Formula  Symmetry  Method  Magnetization M [μB/atom]
Li3CeTh2Te6  C2/m  r²SCAN+rVV10  0.0
MnP2  Pnnm  r2SCAN meta-GGA  0.0